Calculations on TiCl4 adsorbate on an AlN(10-10) slab whose top Al each carry one F and whose top N each carry one H (molecularly adsorbed at 1.08 per nm²) with r2SCAN+rVV10 yield a min. d(Ti–F), adsorbate Ti to surface F of 2.26 Å, a min. d(H···Cl), H-bond with surface N-H as the donor of 2.42 Å and a largest Ti-Cl bond length change upon adsorption of 0.133 Å.